{"compound": "a-In–Ga–Zn–O with cation ratio In:Ga:Zn = 2:3:1", "system": "O atom (bonded to 2 Ga and 1 Zn; 3.33 Å from the defect) at an O vacancy (charge 0; the missing O was bonded to 2 Ga and 1 Zn; nearest metals Ga at 1.5 Å, Zn at 1.8 Å, In at 2.5 Å, Ga at 3.0 Å and Zn at 3.2 Å)", "method": "LAK on r²SCAN geometries", "remark": "such values missed their lab check; a learned potential made the glass", "¹⁷O QCC (C_Q) [MHz]": 5.34}
{"compound": "amorphous Ga-Zn oxide (Ga:Zn = 2:1)", "system": "O atom (bonded to 3 Ga; 2.48 Å from the defect) at an O vacancy (charge +2; the missing O was bonded to 2 Ga and 1 Zn; nearest metals Ga at 2.3 Å, Zn at 2.3 Å, Ga at 2.4 Å, Ga at 3.1 Å and Ga at 3.4 Å)", "method": "HSE06 on r²SCAN geometries", "remark": "such values missed their lab check; a learned potential made the glass", "¹⁷O QCC (C_Q) [MHz]": 5.61}
{"compound": "amorphous oxide of In and Ga in the atomic ratio 1:5", "system": "O atom (bonded to 1 In and 2 Ga; 3.52 Å from the defect) at an O vacancy holding one H (charge +1; as H on metal; the missing O was bonded to 1 In and 2 Ga; nearest metals Ga at 1.7 Å, In at 2.1 Å, Ga at 2.3 Å, Ga at 3.2 Å and Ga at 3.4 Å)", "method": "HSE06 on r²SCAN geometries", "remark": "such values missed their lab check; a learned potential made the glass", "¹⁷O QCC (C_Q) [MHz]": 5.82}
{"compound": "amorphous In-Ga oxide (In:Ga = 1:2)", "system": "O atom (bonded to 2 In and 1 Ga; 2.88 Å from the defect) at an O vacancy holding one H (charge +1; as H on metal; the missing O was bonded to 2 In and 2 Ga; nearest metals Ga at 1.9 Å, In at 2.1 Å, In at 2.3 Å, Ga at 2.5 Å and Ga at 3.7 Å)", "method": "HSE06 on r²SCAN geometries", "remark": "such values missed their lab check; a learned potential made the glass; the structure isn't a minimum in HSE06", "¹⁷O QCC (C_Q) [MHz]": 5.84}